Calculated properties

compound & symmetry & case & method & remark & result \\
\hline
MoNiP2 & P63/mmc & (0001) surface & RPBE & on (0001), with the saddle 0.17 eV below the gas & barrier to splitting gaseous H2 in RPBE 0.00 eV \\
ZrAl$_{4}$C$_{4}$(0001) & P$\bar{3}$m1 & - & RPBE & on the second side of (0001), next to Al and C & barrier to splitting gaseous H2 in RPBE 0.975 eV; transition-state energy for splitting H2 in RPBE 0.98 eV; energy of H2's fragments side by side in RPBE 0.48 eV \\